DFT results

| formula | system | functional | remark | result |
|---|---|---|---|---|
| γ-InSe | point defect Si<sub>Se</sub>, on the 3a site with 3 In neighbours at a mean 2.65 Å, with the pure elements as reservoirs | HSE | not checked against measurements | stable charge state q at midgap E<sub>F</sub> 0.00 e |
| free-standing pentagonal PdSe<sub>2</sub> ML with As on one Se site | - | rev-vdW-DF2 | - | most stable charge state for E<sub>F</sub> at midgap 0.00 e |
| S on As's site in free-standing monolayer arsenene (buckled honeycomb) | - | HSE | - | most stable charge state for E<sub>F</sub> at midgap 0.00 e; highest thermodynamically stable charge state 1 e; most negative stable charge state -1 e |
| Ga-site As in free-standing GaSe single layer | - | r²SCAN+rVV10 | - | most stable charge state for E<sub>F</sub> at midgap 0.00 e |
| Si on Sn's site in free-standing monolayer SnS (puckered) | - | HSE | - | most stable charge state for E<sub>F</sub> at midgap 0.00 e; highest thermodynamically stable charge state 2 e; most negative stable charge state 0.00 e |
| intralayer interstitial Mo in free-standing monolayer WS<sub>2</sub> (2H phase) | - | dielectric-dependent range-separated hybrid r²SCAN | - | most stable charge state for E<sub>F</sub> at midgap 0.00 e; highest thermodynamically stable charge state 1 e; most negative stable charge state -1 e |
| (CH)_Se defect in isolated 1L 1T-HfSe<sub>2</sub> | - | r²SCAN+rVV10 | - | most stable charge state for E<sub>F</sub> at midgap -1 e |